At the PBE level, palladium disulfide in Pa-3 (cell parameters taken from PdSe2) shows a N(E) within ~0.4 eV of E_F of 0.627 states/eV per atom, a c11 of -13.62 GPa, a c12 of 57.99 GPa and a c44 of 26.47 GPa.
According to PBEsol, CWZr in P3m1 has a N(E) within ~0.2 eV of E_F of 0.576 states/eV per atom, an avg. Fermi velocity v_F of 2.134 10⁵ m/s, a Hill shear modulus of 67.31 GPa, a polycrystalline Young's modulus (Hill) of 184.1 GPa, a c11 of 397.2 GPa and a c12 of 157.1 GPa.
At the r²SCAN level, niobium-three-tin in Pm-3m (-1% biaxial strain parallel to (111)) (remark: doubtful) shows an avg. Fermi velocity v_F of 3.081 10⁵ m/s.
At the PBE level, anti-Ruddlesden–Popper As2Ca4O in I4/mmm shows an average volume per atom of 23.1 Å³/atom.
At the PBE0@PBE level, Ge3Si3N8 in P-6 (+3.6% biaxial strain in the (0001) plane) shows a calculated band-gap energy of 4.21 eV.
According to PBEsol, AgCoNi4Sn2 in R3m has a total magnetic moment per atom of 0.11 μB/atom.
According to MACE-MPA-0 (machine-learned potential), Al3AsNP in P3m1 has a c44 of 33.75 GPa, a Poisson's ratio ν_H in the Hill approximation of 0.343, an empirical Vickers hardness estimate of 5.080 GPa, a polycrystalline longitudinal sound velocity of 6.710 km s⁻¹, a v_t (polycrystal) of 3.278 km s⁻¹ and an elastic-constant Debye temperature T_D of 420.2 K.
At the PBEsol level, C2Ge3Pb3 in R3m shows a N(E) within ~0.2 eV of E_F of 0.257 states/eV per atom.
According to LAK, HfRe3VZr in P63mc has a N(E) within ~0.4 eV of E_F of 0.624 states/eV per atom.
According to HSE06, tin(II) oxide in Pmn21 (at 2 gigapascals) has a calculated minimum direct energy gap of 2.558 eV. In experiments on SnO (P4/nmm) at ambient pressure, the smallest direct gap is 2.27 eV.
At the HSE06 level, BiMnTe3 in C2/m shows a maximum site-projected spin moment of 3.871 μB.
According to vdW-DF-cx, As2Cl2FeNb in P-6m2 (+2% biaxial strain parallel to (0001)) has a N(E) within ~0.2 eV of E_F of 0.577 states/eV per atom, a spin polarisation in the vicinity of the Fermi level of 24.32 %, a maximum site-projected spin moment of 0.525 μB and a direction-averaged in-plane stress σ_ip (positive for tension) of 2.279 GPa.
At the PBEsol+D3 level, a 2D form of ordered Ge0.5Sn0.5I2 (ε_biax = -1.5% in plane) shows a conduction band minimum below the vacuum level of 3.67 eV.
According to PBEsol, Ge2O4S2Ti in P1 (remark: doubtful) has a reciprocal of the direction-averaged inverse hole effective mass of 4.084 mₑ.
At the GLLB-SC level, Al2GaInN4 in P3m1 shows a calculated band-gap energy of 2.41 eV.
At the RPBE level, In2PAs in P-4m2 (+4.5% uniaxial strain along [001]) shows a lowest Γ-point phonon frequency excluding acoustic modes (imaginary reported as negative) of 59.78 cm⁻¹.